Simulation summary

Ca$_{4}$GeN$_{8}$Sn$_{3}$ (space group #166), neutral vacancy on the Ca sublattice (site 1 of 2), 32-atom cell / LDA (remark: doubtful: the moment doesn't fit the electron count, so bands are partly filled on this k-mesh) / net spin moment of the cell 1.427 μB / largest spin moment on one atom 0.134 μB
RbMgBO3 (space group P213), neutral Mg vacancy, 24-atom cell / r²SCAN / net spin moment of the cell 2 μB / largest spin moment on one atom 0.323 μB
Ca$_{2}$Al$_{2}$O$_{5}$ (dicalcium aluminate) (space group #69), Pb dopant on an Al site (4-fold site), 1 in 8 / r²SCAN / net spin moment of the cell 1 μB / largest spin moment on one atom 0.230 μB
Cd$_{6}$S$_{5}$Se (space group #8), neutral vacancy on the Cd sublattice (site 3 of 6), 36-atom cell / LDA (remark: doubtful) / net spin moment of the cell 0.485 μB / largest spin moment on one atom 0.054 μB
β-ClFe$_{2}$H$_{3}$O$_{3}$, Co dopant on a Fe site (4-fold site), 1 in 8 / r²SCAN / net spin moment of the cell 31 μB / largest spin moment on one atom 3.645 μB
congolite (iron chlorine boracite), neutral vacancy on the B sublattice (site 3 of 3), 48-atom cell / LDA / net spin moment of the cell 27 μB / largest spin moment on one atom 3.338 μB
OSr$_{2}$Te (space group #63), Sb dopant on a Te site, 1 in 8 / r²SCAN / net spin moment of the cell 1 μB
ilmenite-type LiNbO3 (space group R-3), Pd substituting for Li, 1 in 8 / WC / net spin moment of the cell 1 μB / largest spin moment on one atom 0.733 μB
AgHg2BS4 (space group Pmn21), Tl substituting for Hg, 1 in 8 / SCAN+rVV10 / net spin moment of the cell 0.926 μB / largest spin moment on one atom 0.177 μB
HgNaPbSb (space group #216), Bi dopant on a Pb site, 25% Bi / r2SCAN+rVV10 (remark: doubtful) / net spin moment of the cell 0.109 μB / largest spin moment on one atom 0.010 μB
FeHf$_{3}$Rh$_{2}$ (space group #123), Ni dopant on a Rh site, 1 in 8 / r²SCAN (remark: doubtful) / net spin moment of the cell 4.15 μB
AgCl$_{6}$CsSn (space group #149), neutral Cu interstitial defect, 27-atom cell / AM05 / net spin moment of the cell 1 μB / largest spin moment on one atom 0.238 μB
sillimanite (Al$_{2}$O$_{5}$Si), vanadium dopant on a Si site, 1 in 4 / r2SCAN+D3(BJ)-ATM / net spin moment of the cell 1 μB / largest spin moment on one atom 0.757 μB
2H beta-CCuNS, Ta dopant on a Cu site, 1 in 8 / PBEsol+SOC / net spin moment of the cell 1.964 μB / largest orbital moment on one atom, in size 0.113 μB
rhombohedral Ba$_{2}$BiO$_{6}$Ta, Ni dopant on a Bi site, 1 in 4 / r²SCAN (remark: doubtful: the moment doesn't fit the electron count, so bands are partly filled on this k-mesh) / net spin moment of the cell 2.25 μB / largest spin moment on one atom 1.725 μB
FeLiO$_{4}$Si (space group #7), neutral vacancy on the O sublattice (site 2 of 4), 28-atom cell / WC (remark: doubtful: the moment doesn't fit the electron count, so bands are partly filled on this k-mesh) / net spin moment of the cell 19.85 μB / largest spin moment on one atom 3.984 μB
2H-silicon carbide, vanadium dopant on a Si site, 1 in 18 / GGA-PBEsol / net spin moment of the cell 0.999 μB / largest spin moment on one atom 0.883 μB
KPO$_{2}$F$_{2}$ (potassium difluorophosphate) (space group #62), neutral vacancy on the P sublattice, 24-atom cell / SCAN+rVV10 / net spin moment of the cell 3 μB / largest spin moment on one atom 0.862 μB
BaHLiO (space group #129), neutral vacancy on the H sublattice, 32-atom cell / r2SCAN+D3(BJ) / net spin moment of the cell 1 μB / largest spin moment on one atom 0.017 μB
CoO$_{6}$PtSr$_{3}$ (space group #167), In dopant on a Co site, 1 in 4 / SOGGA / net spin moment of the cell 7.999 μB / largest spin moment on one atom 2.351 μB
Mn$_{2}$O$_{6}$Pb (space group #162), Al dopant on a Mn site, 1 in 6 / HSE (remark: not the ground state) / net spin moment of the cell 14 μB / largest spin moment on one atom 2.880 μB
AgBaFTe (space group #129), Cd dopant on an Ag site, 25% Cd / r²SCAN (remark: doubtful: the moment doesn't fit the electron count, so bands are partly filled on this k-mesh) / net spin moment of the cell 0.793 μB / largest spin moment on one atom 0.227 μB
half-Heusler CoSnTa, P dopant on a Sn site, 1 in 8 / HSE (remark: doubtful) / net spin moment of the cell 0.250 μB / largest spin moment on one atom 0.073 μB
Ba4Au2AsP (space group P2/m), neutral Cu interstitial, 32-atom cell / GGA-PBEsol (remark: doubtful) / net spin moment of the cell 0.150 μB / largest spin moment on one atom 0.005 μB
alpha-quartz GeO2 (space group P3121), Na substituting for Ge, 1 in 9 / GGA-PBEsol / net spin moment of the cell 1 μB / largest spin moment on one atom 0.631 μB
chalcopyrite AGSe, Te dopant on a Ga site, 25% Te / r2SCAN+rVV10 / net spin moment of the cell 1 μB / largest spin moment on one atom 0.278 μB
Na$_{3}$AlF$_{6}$ (sodium aluminum fluoride) (space group #14), Ge dopant on an Al site, 1 in 4 / r²SCAN / net spin moment of the cell 1 μB / largest spin moment on one atom 0.304 μB
La$_{2}$MoO$_{5}$ (space group #87), Nb dopant on a Mo site, 1 in 4 / vdW-DF-cx (remark: doubtful: the moment doesn't fit the electron count, so bands are partly filled on this k-mesh) / net spin moment of the cell 2.399 μB / largest spin moment on one atom 0.526 μB
BaCuLaS$_{3}$ (space group #62), As dopant on a S site (site 1 of 3), 1 in 24 / r2SCAN+D4 / net spin moment of the cell 0.994 μB / largest spin moment on one atom 0.174 μB
TiCoPtAl (space group R3m), Pd substituting for Pt, 1 in 8 / r²SCAN / net spin moment of the cell 0.000 μB / largest spin moment on one atom 1.673 μB
BSe, C substituting for B in a sheet, 1 in 32 / r2SCAN+D3(BJ)-ATM / net spin moment of the cell 1 μB / largest spin moment on one atom 0.238 μB
AlLiO$_{6}$Pb$_{2}$ (space group #146), neutral vacancy on the Pb sublattice (site 1 of 2), 40-atom cell / LDA / net spin moment of the cell 4 μB / largest spin moment on one atom 0.698 μB